First-principles data

Crystal & System & Theory & Remark & Specific resistance added to the clean boundary's [fΩ m²] & Specific resistance [fΩ m²] & Mean electron reflection probability [%] & Landauer conductance per area [×10¹⁵ S/m²] \\
\hline
O at the Σ5 (310)[001] symmetric tilt grain boundary in fcc Cu & interstitial, 1.24 solute atoms per nm² & PBEsol + Landauer transport & the same calculation in r2SCAN missed its lab check on pure metals' clean boundaries & 0.151 & 0.303 & 25.8 & 0.8517 \\
F at the Σ5 (310)[001] symmetric tilt grain boundary in bcc Mo & interstitial, 1.27 solute atoms per nm² & LAK + Landauer transport & the same calculation in r2SCAN missed its lab check on pure metals' clean boundaries; may not be converged & 0.137 & 0.840 & 49.8 & 0.5934 \\
S substituting for Ru at the Σ5 (310)[001] symmetric tilt grain boundary in CsCl-type RuAl & 3.55 solute atoms per nm² & LAK + Landauer transport & the same calculation in r2SCAN missed its lab check on pure metals' clean boundaries; the solute changed the boundary's structure; may not be converged & 0.020 & 2.58 & 77.1 & 0.2982 \\
Zn at the (10-12)[1-210] symmetric tilt grain boundary in hcp Ru & substituting for Ru, 2.92 solute atoms per nm² & LAK + Landauer transport & the same calculation in r2SCAN missed its lab check on pure metals' clean boundaries; may not be converged & 0.030 & 0.580 & 50.3 & 0.8672 \\
Cu substituting for Al at the Σ5 (310)[001] symmetric tilt grain boundary in CsCl-type NiAl & 3.86 solute atoms per nm² & LAK + Landauer transport & the same calculation in r2SCAN missed its lab check on pure metals' clean boundaries; may not be converged & -0.037 & 0.558 & 35.8 & 0.6409 \\